Computed values

| compound | symmetry | case | functional | remark | result |
|---|---|---|---|---|---|
| hexagonal Ru | P63/mmc, No. 194 | Hf on Ru's site at the top of the slip by 1/3[1-100] on (0001) | PBEsol on r2SCAN geometries | not checked against measurements; the reference site may not be converged | segregation energy at the site closest to the fault plane (negative = bound) -0.676 eV |
| cubic RuSi | Pm-3m, No. 221 | free-standing 0.76 nm thick (111) film, 9-layer slab, Si-terminated on both sides | RPBE on rescaled r2SCAN geometries | this method missed its lab check on elements' work functions | WF 4.98 eV |